Computed values

| Formula | Functional | Remark | Nearest surface N distance from adsorbate Ti [Å] | Shortest bond from adsorbate Ti to surface Ti [Å] | Nearest surface Ti distance from adsorbate Br [Å] | Nearest surface Ti distance from adsorbate N [Å] | Bromine–hydrogen bond length in the adsorbate [Å] | Longest intra-adsorbate Ti-Br bond length [Å] |
|---|---|---|---|---|---|---|---|---|
| Ti(HBr)(NH2)Br3 on the N/Ti-terminated (100) surface of TiN | rev-vdW-DF2 | a bond is so stretched that an adsorbate may be little more than its pieces; some starts fell apart, so it may be short-lived | 1.98 | 2.96 | 2.67 | 2.15 | 1.44 | 2.58 |